KLaSi$_2$O$_6$ (space group Fm$\bar{3}$m) by LC-ωPBE => calculated direct band gap 10.79 eV, Hill shear modulus 166.1 GPa, Young's modulus (Voigt–Reuss–Hill average) 408.8 GPa, Poisson's ratio from the Hill-averaged bulk and shear moduli 0.230, polycrystalline longitudinal elastic wave velocity v$_l$ 9.149 km s⁻¹, transverse acoustic velocity v$_T$ in polycrystalline form 5.416 km s⁻¹